First-principles data

compound	symmetry	case	theory	formation energy per atom [eV/atom]	experimental value
Pd5Te4	P321	-	r2SCAN+rVV10	-0.32	-
Nb5Te8	P2/m	-	r2SCAN+rVV10	-0.53	-
ScAlP	I4/mmm	-	r2SCAN+rVV10	-0.81	-
BCo	Cmcm	-	r2SCAN	-0.27	-
Ni3Pd11Sb2	C2/m	-	r2SCAN	-0.20	-
Na2PbTc	P3m1	-	r2SCAN	-0.14	-
Li6MgI8	Fm-3m	-	r2SCAN	-1.34	-
LaNdMn2As2Te2	Pmm2	-	r2SCAN+rVV10	-1.23	-
V3W5Cu2	P4mm	-	r2SCAN	-0.01	-
AsFO4V	P2/c	-	r2SCAN+U+rVV10	-1.99	-
InSi2SrTi	Pmn2_1	-	r2SCAN	-0.33	-
Nb11O52Tc7	P1	-	r2SCAN	-2.22	-
Cu2F8NaSc	P4/mcc	-	r2SCAN+U	-2.88	-
SrGa2S4	Cccm	-	r2SCAN	-1.36	-
Ga2InLaO6	P2_12_12_1	-	r2SCAN	-2.38	-
Be2Cl6Pd	C2/m	-	optB86b-vdW	-1.27	-
In2O5V	Pna2_1	-	r2SCAN+U	-2.14	-
Ag3GaI4	Cm	-	r2SCAN+rVV10	-0.23	-
MnRuO3(SO4)	P-1	-	r2SCAN+U+rVV10	-1.45	-
Li2Mn4O27Ru3Sr12	P3	-	r2SCAN+U	-2.53	-
SrW3	P-3m1	-	r2SCAN	0.05	-
GeIn2Se2	P2_1/m	-	r2SCAN+rVV10	-0.47	-
CaPt2O5	P-1	no spin	r2SCAN	-1.32	-
hexagonal Ni2P	-	-	r2SCAN	-0.49	formation enthalpy -44 kcal/mol (298 K)